Calculated properties

decomposition of CN* into C* and N* over Ru(0001) with a pre-existing adlayer of 3.9 CN/nm², 1.02 nm² cell | rev-vdW-DF2 (remark: not checked against measurements) | reaction energy (each species adsorbed separately): -0.54 eV
the gas-phase oxidative addition PtCl2(CO)2 + HI → PtHCl2I(CO)2 | transition-state theory with Eckart tunneling on ωB97M-V//ωB97X-D3(BJ) (remark: this method missed its lab check on rates; may be far slower at low pressure) | log10 of the reaction probability per collision (100 °C, high-pressure limit): -19.4 | log10 of the reaction probability per collision (200 °C, high-pressure limit): -16.1 | log10 of the reaction probability per collision (300 °C, high-pressure limit): -13.9 | log10 of the reaction probability per collision (400 °C, high-pressure limit): -12.4
O vacancy–NH complex near the amorphous SiO2/amorphous InGaZnO4 interface (model 2), 1.2 Å into the amorphous InGaZnO4 from interface 1 | DFT-HSE06 (remark: one site in one model; the defect moves or rebonds away from this site; a nearby site is lower; a lower structure may be missing; not checked against measurements) | passivation reaction energy (negative if exothermic) exchanging atoms with N2 molecules and H2 molecules (Fermi level at mid-gap of amorphous InGaZnO4): 1.37 eV | passivation reaction energy (negative if exothermic) from NH3, releasing H2 (Fermi level at mid-gap of amorphous InGaZnO4): 2.49 eV
HfSiO4 [I41/amd], vacancy of Si, charge -3, spin 1/2, about Cs symmetry, nucleus: O with 1 Si at 1.62 Å and 2 Hf at 2.26 Å, 2.22 Å from the atom with the most spin | r²SCAN on HSE06 geometries (remark: this charge is never the stable one) | quadrupole coupling eQVzz/h of ¹⁷O: -3.82 MHz | net spin on the atom (in its Voronoi cell): 0.086 electrons
an isolated pair of neutral Al and Zn atoms, lowest electronic state found, relative to the separate atoms | scalar-relativistic MP2 (remark: not checked against measurements) | interaction energy (0.2 Å apart): 7450.4 eV | interaction energy (0.25 Å apart): 4718.9 eV | interaction energy (0.3 Å apart): 3083.8 eV | interaction energy (0.35 Å apart): 2090.8 eV | interaction energy (0.4 Å apart): 1458.7 eV | interaction energy (0.45 Å apart): 1045.8 eV
Si(100)-(2×1) with one NH2 and one H on each dimer (NH2 all on the same side of the row) and adsorbed ZrCl4, coverage 0.85 per nm², intact | ωB97M-V//r²SCAN+rVV10 (remark: not checked against measurements) | adsorption energy (negative if bound): -2.03 eV
gaseous LuF3⁻, doublet, anion of: lutetium trifluoride | ωB97X-D3(BJ) | harmonic wavenumber (mode 1 of 6 in ascending order): 128 cm-1 | harmonic wavenumber (mode 2 of 6 in ascending order): 136 cm-1 | harmonic wavenumber (mode 3 of 6 in ascending order): 140 cm-1 | harmonic wavenumber (mode 4 of 6 in ascending order): 499 cm-1 | harmonic wavenumber (mode 5 of 6 in ascending order): 500 cm-1 | harmonic wavenumber (mode 6 of 6 in ascending order): 522 cm-1
InGaZnO4 in the amorphous state, O atom (of a hydroxyl; neighbours Ga at 2.15 Å (which has 3 O), In at 2.30 Å (5 O), In at 2.40 Å (6 O); H at 0.973 Å; 0.97 Å from the defect) at interstitial H (charge -1; as a hydroxyl; nearest metals In at 2.5 Å, Ga at 2.6 Å, Ga at 2.7 Å, In at 2.8 Å and Ga at 2.9 Å) | DFT-r2SCAN (remark: such values missed their lab check; a learned potential made the glass; metals trap two of the electrons, and in HSE06 such forms are almost never as stable as charge +1) | quadrupole coupling C_Q of ¹⁷O: -5.05 MHz | field-gradient asymmetry η: 0.40